DFT results

Ga vacancy in the interface region of an Al<sub>2</sub>O<sub>3</sub> overlayer on Ga-terminated GaAs(001), d = 0.1 Å from interface 1 on the GaAs side, upper GaAs (001) face with cation termination contacting Al<sub>2</sub>O<sub>3</sub>, 2×As + 3×O coordination / HSE06 (remark: one site in one model; includes a wider rearrangement of the stack; not converged with the cell's size; this method missed its lab check) / -1/-3 CTL relative to the GaAs VBM: 0.72 eV / E<sub>CBM</sub>(GaAs) − ε(-1/-3): 0.53 eV / defect level (-1/-3) above E<sub>V</sub> of a-Al<sub>2</sub>O<sub>3</sub>: 3.48 eV / E<sub>CBM</sub>(a-Al<sub>2</sub>O<sub>3</sub>) − ε(-1/-3): 1.96 eV
an As dangling bond (backed by three Ga) with O in place of the As near the interface of HfO2 on GaAs(110), 1.1 Å into the GaAs from interface 2, the lower (110) face of GaAs against HfO2 / TASK (remark: one site in one model; a metastable level in HSE06; includes a wider rearrangement of the stack; the carrier is trapped on other atoms nearby; the same calculation in HSE06 missed its lab check) / 0/-1 CTL relative to the GaAs VBM: 0.76 eV